## a-InGaZnO₄, In atom (neighbours O at 2.12, 2.15, 2.16, 2.20 and 2.28 Å; nearest metal Ga at 3.19 Å; 2.05 Å from the defect) at an O vacancy (charge +1; the missing O was bonded to 3 In; nearest metals In at 1.9 Å, In at 2.0 Å, In at 2.2 Å, Zn at 3.1 Å and In at 3.2 Å)
DFT-r2SCAN results
remark: not checked against measurements; a learned potential made the glass; it may ionize in a larger cell; this method's Ga and In couplings were 30 to 70% too small in two measured radicals; the isotropic part lacks core polarization; this form is never the stable one in HSE06
¹¹⁵In isotropic hyperfine coupling constant: 347 MHz
A_min(¹¹⁵In) (hyperfine principal value of smallest magnitude): 332 MHz
¹¹⁵In A-tensor principal value (middle by absolute value): 334 MHz
principal hyperfine parameter Aii of ¹¹⁵In (largest in magnitude): 375 MHz